Calculated properties

Within r2SCAN meta-GGA, Zn_In substitutional defect at the interface between TiN(001) and InP(001) (1.43×10¹⁴ cm⁻²) (remark: a nearly equal site gives another shift; the Fermi level reaches a band edge; an idealized interface; this method failed its lab check on Si and Ge) is found to have an electron Schottky barrier height shift, doped minus undoped of 0.67 eV. the InAlSb (In content 87.5%)/indium antimonide interface on InSb(001) was studied in HSE06 + SOC, where its conduction band lineup (second layer measured from the first layer) equals -0.134 eV, its valence band lineup (first layer measured from the second layer) equals -0.023 eV, its calculated band gap of the first layer equals 0.234 eV and its calculated band gap of the second layer equals 0.077 eV. Within a dielectric-dependent hybrid + SOC, the K0.5Ag0.5NbO3/potassium niobate interface on KNbO3(001) is found to have a valence band lineup (first layer measured from the second layer) of 0.259 eV, a calculated band gap of the first layer of 2.712 eV and a calculated band gap of the second layer of 2.889 eV. Within r2SCAN+rVV10 with HSE06 band edges, WSi2N4/phosphorene bilayer (remark: this method failed a lab check: barrier for holes) is found to have a valence band lineup (bottom layer measured from the top layer) of 0.325 eV. a La2Ni3/boron phosphide (110) Schottky contact was studied in r2SCAN meta-GGA, where its interface energy E_int equals -0.42 J m-2. Within r2SCAN meta-GGA, Ga incorporated on Ge or Si sites at the boundary between the Si0.75Ge0.25 layer and the underlying Si(110) (0.6×10¹⁴ cm⁻²) (remark: the alloy is an ordered stand-in) is found to have an energy change on moving the impurity from bulk silicon to the interface of -0.12 eV and an energy to transfer the dopant from the Si0.75Ge0.25 interior to the interface of 0.01 eV. a crystalline IrRu/amorphous zirconia stack, with 4.5 interfacial O atoms per nm² was studied in r2SCAN meta-GGA (remark: a learned potential made the glass; this method failed its lab check), where its Φm,eff equals 5.258 eV. AgMg(110)/Hf-ended strontium hafnate (101) (orthorhombic perovskite structure) was studied in r2SCAN+rVV10 with HSE06 band edges, where its n-type barrier height equals 2.01 eV. Within r2SCAN+rVV10 with HSE06 band edges, cubic potassium zinc fluoride (100) deposited on orthorhombic Rb2Se3(010) is found to have a valence band lineup (film measured from the substrate) of -2.66 eV and a conduction band lineup (film measured from the substrate) of 2.18 eV. Within r2SCAN+rVV10, tetragonal barium titanate (100)/monoclinic arsenic telluride (100) is found to have a work of separation of 0.31 J m-2, a shortest distance across the interface of 2.87 Å and an interfacial dipole energy of 0.51 eV. Within r2SCAN+rVV10, P63/mmc ZrNi3(0001) on Pm-3m YZn(111) is found to have a work of separation of 3.81 J m-2, a shortest distance across the interface of 2.43 Å and a contact potential difference V_CPD of 0.86 eV. scandium trialuminide (111)/molybdenum disilicide (001) (molybdenum disilicide structure) was studied in r2SCAN+rVV10, where its work of separation equals 2.67 J m-2, its interfacial work of adhesion (bounded above by 2γ of the metal) equals 2.67 J m-2, its wetting angle equals 39 ° and its interlayer distance at the interface equals 2.11 Å. ZnSi on amorphous HfO2 was studied in r2SCAN with HSE06 band edges (remark: a learned potential made the glass; doubtful), where its p-type barrier height equals 4.144 eV. F-43m YPtSb(100) on I41/a HfGeO4(001) was studied in r2SCAN+rVV10, where its work of separation equals 1.21 J m-2, its shortest distance across the interface equals 2.40 Å and its interfacial dipole energy equals 0.24 eV. Within HSE06 + SOC, the In0.5625Al0.0625Ga0.375P/AlGaAs (Al content 81.25%) interface on Al0.125Ga0.875As(001) is found to have a conduction band lineup (second layer measured from the first layer) of 0.094 eV, a valence band lineup (first layer measured from the second layer) of -0.035 eV, a calculated band gap of the first layer of 1.911 eV and a calculated band gap of the second layer of 1.970 eV. Within r2SCAN+rVV10 with HSE06 band edges, SiH/bismuth selenide bilayer (remark: this method failed a lab check: barrier for holes) is found to have a valence band lineup (bottom layer measured from the top layer) of -0.771 eV.